Computed values

[GGA-PBEsol] PdNiGe2 (Pmn21), +3.6% shear strain between [100] and [001]: electronic density of states near the Fermi level (within about 0.2 eV) = 0.314 states/eV per atom, strain energy = 4.096 meV atom⁻¹, shear stress τ = 2.525 GPa
[SCAN] HfN (P6_3/mmc): electronic density of states near the Fermi level (within about 0.2 eV) = 0.254 states/eV per atom
[DFT-LDA] MoPF (P-6m2): electronic density of states near the Fermi level (within about 0.2 eV) = 0.881 states/eV per atom, spin polarization around the Fermi energy = 25.49 %, largest on-site spin moment = 0.365 μ_B
[r2SCAN+SOC] Cd3SnS2Te2 (P4/mmm): electronic density of states near the Fermi level (within about 0.2 eV) = 0.137 states/eV per atom
[TPSS] Au (C2/m): electronic density of states near the Fermi level (within about 0.2 eV) = 0.284 states/eV per atom, average vF = 13.82 10⁵ m/s
[GGA-PBEsol] TiTaSe4 (Cmmm): electronic density of states near the Fermi level (within about 0.2 eV) = 0.519 states/eV per atom
[GGA-PBEsol] CoRh4Al5 (P4/m): electronic density of states near the Fermi level (within about 0.2 eV) = 0.302 states/eV per atom
[GGA-PBEsol] L12 FePt3 (Pm-3m), keeping the VPt3 lattice: electronic density of states near the Fermi level (within about 0.2 eV) = 1.152 states/eV per atom, average vF = 3.131 10⁵ m/s, spin polarization around the Fermi energy = -38.26 %, largest on-site spin moment = 3.211 μ_B, isotropically averaged Drude plasma energy = 5.812 eV, bulk resistivity × MFP, directional mean = 7.535 10⁻¹⁶ Ω m² [experimental value: unstrained FePt3 (Cu3Au type, Pm-3m): ordered moment 3.3 μB (for Fe, atomically ordered, neutron diffraction)]